First-principles data

Q: What does r2SCAN give for Ta2NiZn3 (P6_3/mmc, hexagonal)?
A: The Ta-5d N(EF) per eV per Ta atom is 1.16, the Ni-3d N(EF) per eV per Ni atom is 0.77 and the Zn-3d N(EF) per eV per Zn atom is 0.023.

Task: estimate the r2SCAN+rVV10 result for MgIn4Bi2 (Cmmm, orthorhombic).
Answer: In-5s N(EF) per eV per In atom 0.19, In-5p N(EF) per eV per In atom 0.24, Bi-6s N(EF) per eV per Bi atom 0.035 and Bi-6p N(EF) per eV per Bi atom 0.65

Task: estimate the r2SCAN result for Sr3Pt2P4 (C2/m, monoclinic).
Answer: Sr-4d N(EF) per eV per Sr atom 0.27, Pt-5d N(EF) per eV per Pt atom 0.40 and P-3p N(EF) per eV per P atom 0.41

Task: estimate the r2SCAN result for Y2Cu2Zn (Immm, orthorhombic).
Answer: Y-4d N(EF) per eV per Y atom 1.09, Cu-3d N(EF) per eV per Cu atom 0.084 and Zn-3d N(EF) per eV per Zn atom 0.011

Task: estimate the r2SCAN result for La2Cu15Zn2 (R-3m, rhombohedral).
Answer: La-5d N(EF) per eV per La atom 1.48, La-4f N(EF) per eV per La atom 0.085, Cu-3d N(EF) per eV per Cu atom 0.13 and Zn-3d N(EF) per eV per Zn atom 0.009

Q: What does r2SCAN give for YRhIrIn (F-43m, cubic)?
A: The Y-4d N(EF) per eV per Y atom is 0.14, the Rh-4d N(EF) per eV per Rh atom is 0.39, the Ir-5d N(EF) per eV per Ir atom is 0.17, the In-5s N(EF) per eV per In atom is 0.009 and the In-5p N(EF) per eV per In atom is 0.16.

Task: estimate the r2SCAN result for Mg12Ga6Sn (R-3, rhombohedral).
Answer: Ga-4s N(EF) per eV per Ga atom 0.10, Ga-4p N(EF) per eV per Ga atom 0.46, Sn-5s N(EF) per eV per Sn atom 0.063 and Sn-5p N(EF) per eV per Sn atom 0.34

Q: What does r2SCAN give for FeNiRh2 (I4/mmm, tetragonal)?
A: The Fe-3d N(EF) per eV per Fe atom is 0.30, the Ni-3d N(EF) per eV per Ni atom is 0.63 and the Rh-4d N(EF) per eV per Rh atom is 0.61.

Q: What does r2SCAN give for ScZr12Al3 (P4/mmm, tetragonal)?
A: The Sc-3d N(EF) per eV per Sc atom is 0.95, the Zr-4d N(EF) per eV per Zr atom is 1.02 and the Al-3p N(EF) per eV per Al atom is 0.32.

Task: estimate the r2SCAN result for YbNi2P2 (I4/mmm).
Answer: Yb-5d N(EF) per eV per Yb atom 0.27, Yb-4f N(EF) per eV per Yb atom 0.95, Ni-3d N(EF) per eV per Ni atom 0.46 and P-3p N(EF) per eV per P atom 0.20

Task: estimate the r2SCAN result for La2Ni4IrSb3 (P-4m2, tetragonal).
Answer: La-5d N(EF) per eV per La atom 0.59, La-4f N(EF) per eV per La atom 0.084, Ni-3d N(EF) per eV per Ni atom 0.81, Ir-5d N(EF) per eV per Ir atom 1.50, Sb-5s N(EF) per eV per Sb atom 0.025 and Sb-5p N(EF) per eV per Sb atom 0.35

Q: What does r2SCAN give for Sc2CoZn (P4/mmm)?
A: The Sc-3d N(EF) per eV per Sc atom is 0.57, the Co-3d N(EF) per eV per Co atom is 0.18 and the Zn-3d N(EF) per eV per Zn atom is 0.014.

Q: What does r2SCAN+rVV10 give for La6SiSb2Te3 (C2/m, monoclinic)?
A: The La-5d N(EF) per eV per La atom is 0.59, the La-4f N(EF) per eV per La atom is 0.082, the Si-3p N(EF) per eV per Si atom is 0.098, the Sb-5s N(EF) per eV per Sb atom is 0.002, the Sb-5p N(EF) per eV per Sb atom is 0.079 and the Te-5s N(EF) per eV per Te atom is 0.002.

Task: estimate the r2SCAN result for LaGe3 (Cmcm, orthorhombic).
Answer: La-5d N(EF) per eV per La atom 0.40, La-4f N(EF) per eV per La atom 0.059, Ge-4s N(EF) per eV per Ge atom 0.022 and Ge-4p N(EF) per eV per Ge atom 0.25

Q: What does r2SCAN give for Y2Co3Ge5 (Ibam, orthorhombic)?
A: The Y-4d N(EF) per eV per Y atom is 0.48, the Co-3d N(EF) per eV per Co atom is 0.74, the Ge-4s N(EF) per eV per Ge atom is 0.029 and the Ge-4p N(EF) per eV per Ge atom is 0.23.

Task: estimate the r2SCAN result for HfZrNi2Cu2Al2 (P-4m2, tetragonal).
Answer: Hf-5d N(EF) per eV per Hf atom 0.56, Zr-4d N(EF) per eV per Zr atom 0.65, Ni-3d N(EF) per eV per Ni atom 0.42, Cu-3d N(EF) per eV per Cu atom 0.14 and Al-3p N(EF) per eV per Al atom 0.25

Task: estimate the r2SCAN result for La6RhSn2 (P-62m).
Answer: La-5d N(EF) per eV per La atom 1.01, La-4f N(EF) per eV per La atom 0.10, Rh-4d N(EF) per eV per Rh atom 0.32, Sn-5s N(EF) per eV per Sn atom 0.023 and Sn-5p N(EF) per eV per Sn atom 0.28

Task: estimate the r2SCAN result for BaPdGe3 (I4mm).
Answer: Ba-5d N(EF) per eV per Ba atom 0.22, Pd-4d N(EF) per eV per Pd atom 0.22, Ge-4s N(EF) per eV per Ge atom 0.047 and Ge-4p N(EF) per eV per Ge atom 0.35

Task: estimate the r2SCAN result for ScNi2Si3 (I4/mmm).
Answer: Sc-3d N(EF) per eV per Sc atom 0.59, Ni-3d N(EF) per eV per Ni atom 0.36 and Si-3p N(EF) per eV per Si atom 0.22

Task: estimate the r2SCAN result for LuNi2SiH (Cmcm, orthorhombic).
Answer: Lu-5d N(EF) per eV per Lu atom 0.34, Lu-4f N(EF) per eV per Lu atom 0.002, Ni-3d N(EF) per eV per Ni atom 0.31, Si-3p N(EF) per eV per Si atom 0.31 and H-1s N(EF) per eV per H atom 0.016

Q: What does r2SCAN give for NiAuF (Cmc2_1, orthorhombic)?
A: The Ni-3d N(EF) per eV per Ni atom is 0.54, the Au-5d N(EF) per eV per Au atom is 0.070 and the F-2p N(EF) per eV per F atom is 0.039.

Task: estimate the r2SCAN result for Mg2AgSn (P2_1/m, monoclinic).
Answer: Ag-4d N(EF) per eV per Ag atom 0.037, Sn-5s N(EF) per eV per Sn atom 0.025 and Sn-5p N(EF) per eV per Sn atom 0.55

Q: What does r2SCAN give for Pd12Ga3Al (P4/mmm)?
A: The Pd-4d N(EF) per eV per Pd atom is 0.83, the Ga-4s N(EF) per eV per Ga atom is 0.21, the Ga-4p N(EF) per eV per Ga atom is 0.15 and the Al-3p N(EF) per eV per Al atom is 0.14.

Q: What does r2SCAN give for La2Cu3ZnGa4 (P-4m2)?
A: The La-5d N(EF) per eV per La atom is 0.95, the La-4f N(EF) per eV per La atom is 0.084, the Cu-3d N(EF) per eV per Cu atom is 0.14, the Zn-3d N(EF) per eV per Zn atom is 0.015, the Ga-4s N(EF) per eV per Ga atom is 0.039 and the Ga-4p N(EF) per eV per Ga atom is 0.47.

Task: estimate the r2SCAN result for La5Zn4Ge (P4/mmm, tetragonal).
Answer: La-5d N(EF) per eV per La atom 1.25, La-4f N(EF) per eV per La atom 0.14, Zn-3d N(EF) per eV per Zn atom 0.017, Ge-4s N(EF) per eV per Ge atom 0.033 and Ge-4p N(EF) per eV per Ge atom 0.54

Q: What does r2SCAN give for Sr6Au5Sn (Immm, orthorhombic)?
A: The Sr-4d N(EF) per eV per Sr atom is 0.62, the Au-5d N(EF) per eV per Au atom is 0.048, the Sn-5s N(EF) per eV per Sn atom is 0.024 and the Sn-5p N(EF) per eV per Sn atom is 0.64.

Task: estimate the r2SCAN result for MgMn2AuN (P4/mmm, tetragonal).
Answer: Mn-3d N(EF) per eV per Mn atom 0.42, Au-5d N(EF) per eV per Au atom 0.039 and N-2p N(EF) per eV per N atom 0.096

Task: estimate the r2SCAN result for Ca4MgPd5 (P4/mmm, tetragonal).
Answer: Ca-3d N(EF) per eV per Ca atom 0.27 and Pd-4d N(EF) per eV per Pd atom 0.15

Task: estimate the r2SCAN result for NiRuTe4 (P21/c).
Answer: Ni-3d N(EF) per eV per Ni atom 0.070, Ru-4d N(EF) per eV per Ru atom 0.15, Te-5s N(EF) per eV per Te atom 0.003 and Te-5p N(EF) per eV per Te atom 0.069

Q: What does r2SCAN give for La2RhGe3 (P6/mmm, hexagonal)?
A: The La-5d N(EF) per eV per La atom is 0.59, the La-4f N(EF) per eV per La atom is 0.088, the Rh-4d N(EF) per eV per Rh atom is 0.51, the Ge-4s N(EF) per eV per Ge atom is 0.006 and the Ge-4p N(EF) per eV per Ge atom is 0.30.

Q: What does r2SCAN give for Fe3Rh (Immm, orthorhombic)?
A: The Fe-3d N(EF) per eV per Fe atom is 0.34 and the Rh-4d N(EF) per eV per Rh atom is 0.19.

Task: estimate the r2SCAN result for YTaFe (P4/nmm, tetragonal).
Answer: Y-4d N(EF) per eV per Y atom 0.83, Ta-5d N(EF) per eV per Ta atom 0.61 and Fe-3d N(EF) per eV per Fe atom 0.34